Crystal, Space group, Theory, Magnetization M [μ_B/atom]
URuSn intermetallic, #189, PBEsol, 0.44